FeCoPt₂Ni₂ in P-6m2, hexagonal, 1/1 superlattice; MACE-MPA-0 (machine-learned potential); B0: 206 GPa